DFT results

According to r2SCAN meta-GGA, tetragonal Cu1 Hg2 Pd2 Pt1 in P4mm has a shear modulus of 45 GPa and a Young's modulus of 122 GPa.